The (010) surface of ZrTiW$_2$N$_2$ in Amm2 (t$_{film}$ = 3.5 Å) was studied in r2SCAN, where its electronic density of states near the Fermi level (within about 0.2 eV) equals 0.967 states/eV per atom.
The (0001) surface of ordered Hf$_{0.25}$Ti$_{0.75}$ in P6$_3$/mmc (t$_{film}$ = 9.3 Å) was studied in LDA, where its electronic density of states near the Fermi level (within about 0.2 eV) equals 1.613 states/eV per atom.
The (100) surface of WMo4 in C2/m (6.5 Å film) was studied in PBE, where its electronic density of states near the Fermi level (within about 0.2 eV) equals 1.075 states/eV per atom.
rutile-type chromium(IV) oxide was studied in LDA, where its electronic density of states near the Fermi level (within about 0.2 eV) equals 0.252 states/eV per atom, its spin polarization near E$_F$ equals 100 % and its max. atomic spin moment m$_s$ equals 2.188 Bohr magnetons.
Within PBEsol, a (110) film of ZrC (about 8 Å thick) is found to have an electronic density of states near the Fermi level (within about 0.2 eV) of 0.472 states/eV per atom.
The (11-20) surface of CoCu$_3$ in R-3m (t$_{film}$ = 7.5 Å) was studied in PBEsol, where its electronic density of states near the Fermi level (within about 0.2 eV) equals 0.733 states/eV per atom, its spin polarization near E$_F$ equals -45.25 % and its max. atomic spin moment m$_s$ equals 1.763 Bohr magnetons.
A sheet of Sb4As3Br3 in C2/m (1 layer) was studied in LDA, where its electronic density of states near the Fermi level (within about 0.2 eV) equals 0.129 states/eV per atom.
1T-tantalum(IV) selenide was studied in optB88-vdW, where its electronic density of states near the Fermi level (within about 0.2 eV) equals 0.493 states/eV per atom and its average Fermi velocity equals 5.596 10⁵ m/s.
A slab model of the (100) surface of ordered W$_{0.8}$Mo$_{0.2}$ (approximately 13 Å thick, {211} in cubic notation, with ruthenium replacing the outermost tungsten) was studied in WC, where its electronic density of states near the Fermi level (within about 0.2 eV) equals 0.918 states/eV per atom.
TaNbN in P4/nmm was studied in LDA, where its electronic density of states near the Fermi level (within about 0.2 eV) equals 0.541 states/eV per atom.
The (100) surface of TaW in Cmmm (t$_{film}$ = 4.8 Å) was studied in r2SCAN (remark: doubtful), where its electronic density of states near the Fermi level (within about 0.2 eV) equals 1.075 states/eV per atom.
The (100) surface of ordered NiGe$_{0.5}$Si$_{0.5}$ in Pmn2$_1$ (t$_{film}$ = 5.1 Å) was studied in PBE, where its electronic density of states near the Fermi level (within about 0.2 eV) equals 0.484 states/eV per atom.
diiron silicide in I4/mmm was studied in PBEsol, where its electronic density of states near the Fermi level (within about 0.2 eV) equals 0.739 states/eV per atom, its average Fermi velocity equals 2.930 10⁵ m/s, its spin polarization near E$_F$ equals 31.82 % and its max. atomic spin moment m$_s$ equals 1.170 Bohr magnetons.
Within PBEsol, the (10-10) surface of hcp Ru in P63/mmc (18.6 Å film) is found to have an electronic density of states near the Fermi level (within about 0.2 eV) of 1.040 states/eV per atom.
Within PBE, a (10-10) film of AuCuSn2 (about 7 Å thick, with Ga for the outermost Sn) is found to have an electronic density of states near the Fermi level (within about 0.2 eV) of 0.333 states/eV per atom.
The (110) surface of NaIn in Pm-3m (16.1 Å film) was studied in LDA, where its electronic density of states near the Fermi level (within about 0.2 eV) equals 0.536 states/eV per atom.
The (110) surface of RuFe$_2$Ni in P4/mmm (t$_{film}$ = 6.3 Å) was studied in r2SCAN, where its electronic density of states near the Fermi level (within about 0.2 eV) equals 0.620 states/eV per atom, its spin polarization near E$_F$ equals -37.71 % and its max. atomic spin moment m$_s$ equals 3.330 Bohr magnetons.
Within PBE, the (010) surface of Hf2Ti2NbN5 in Imm2 (4.4 Å film) is found to have an electronic density of states near the Fermi level (within about 0.2 eV) of 0.528 states/eV per atom.
The (010) surface of PdNiGeSi in Pmn2$_1$ (t$_{film}$ = 11.5 Å) was studied in r2SCAN, where its electronic density of states near the Fermi level (within about 0.2 eV) equals 0.495 states/eV per atom.
HfSTe in P3m1 was studied in LDA, where its electronic density of states near the Fermi level (within about 0.2 eV) equals 0.240 states/eV per atom and its average Fermi velocity equals 4.008 10⁵ m/s.
The (10-10) surface of RuCu in R-3m (t$_{film}$ = 5.3 Å) was studied in PBEsol, where its electronic density of states near the Fermi level (within about 0.2 eV) equals 1.513 states/eV per atom.
The (110) surface of Ti$_3$MoCo$_2$ in Fmm2 (t$_{film}$ = 6.4 Å) was studied in LDA, where its electronic density of states near the Fermi level (within about 0.2 eV) equals 1.268 states/eV per atom.
Within PBE, Ag$_3$In in C2/m (remark: doubtful) is found to have an electronic density of states near the Fermi level (within about 0.2 eV) of 0.288 states/eV per atom.
HfVN$_2$ in Pmmn was studied in PBE, where its electronic density of states near the Fermi level (within about 0.2 eV) equals 0.500 states/eV per atom.
B1 scandium(III) nitride was studied in LDA, where its electronic density of states near the Fermi level (within about 0.2 eV) equals 0.032 states/eV per atom.
The (001) surface of molybdenum digermanide in Pnma (t$_{film}$ = 4.3 Å) was studied in PBEsol, where its electronic density of states near the Fermi level (within about 0.2 eV) equals 0.812 states/eV per atom.
The (110) surface of PdIn in Pm-3m (t$_{film}$ = 13.8 Å) was studied in PBEsol, where its electronic density of states near the Fermi level (within about 0.2 eV) equals 0.418 states/eV per atom.
Within PBEsol, the (010) surface of NiAgCu$_2$ in P2$_1$/m (t$_{film}$ = 5.3 Å) (remark: doubtful) is found to have an electronic density of states near the Fermi level (within about 0.2 eV) of 0.582 states/eV per atom.
Within PBE, the (100) surface of Ti$_4$O$_5$ in I4/m (t$_{film}$ = 6.6 Å) is found to have an electronic density of states near the Fermi level (within about 0.2 eV) of 0.396 states/eV per atom.
Within LDA, a free-standing 2D crystal of iron monoselenide in P4/nmm (number of layers: 3) (remark: doubtful) is found to have an electronic density of states near the Fermi level (within about 0.2 eV) of 0.740 states/eV per atom.
Within PBEsol, the (100) surface of Z phase (NbCrN) (t$_{film}$ = 7.5 Å) (remark: doubtful: the cells may be in different spin or electronic states, so their differences needn't come from the stated change) is found to have an electronic density of states near the Fermi level (within about 0.2 eV) of 0.603 states/eV per atom.
The (100) surface of RuPd$_2$NiGe$_2$ in P4/nmm (t$_{film}$ = 3.6 Å) was studied in LDA, where its electronic density of states near the Fermi level (within about 0.2 eV) equals 0.981 states/eV per atom.